{"compound": "PtIr3", "space_group": "Cmmm", "method": "DFT-r2SCAN", "ρ [g/cm^3]": 22.15, "mean nearest-neighbour (NN) spacing [Å]": 2.728, "unit-cell edge length a [Å]": 5.456, "cell length b [Å]": 7.723, "c-axis length [Å]": 2.746, "average nearest-neighbor distance at the 12-coordinate Ir site [Å]": 2.735}
{"compound": "TiHfN2", "space_group": "R-3m", "method": "DFT-r2SCAN", "ρ [g/cm^3]": 9.954, "mean nearest-neighbour (NN) spacing [Å]": 2.186, "unit-cell edge length a [Å]": 3.118, "c-axis length [Å]": 15.12, "average nearest-neighbor distance at the 6-coordinate Ti site [Å]": 2.175}
{"compound": "LaCoRh", "space_group": "Imma", "method": "DFT-r2SCAN", "remark": "not the ground state", "ρ [g/cm^3]": 9.254, "mean nearest-neighbour (NN) spacing [Å]": 2.727, "unit-cell edge length a [Å]": 5.008, "cell length b [Å]": 5.768, "c-axis length [Å]": 7.472, "average nearest-neighbor distance at the 6-coordinate Co site [Å]": 2.616}
{"compound": "Ti5W", "space_group": "P-1", "method": "DFT-r2SCAN", "ρ [g/cm^3]": 6.945, "mean nearest-neighbour (NN) spacing [Å]": 2.659, "unit-cell edge length a [Å]": 2.848, "cell length b [Å]": 5.421, "c-axis length [Å]": 6.999, "average nearest-neighbor distance at the 8-coordinate W site [Å]": 2.720}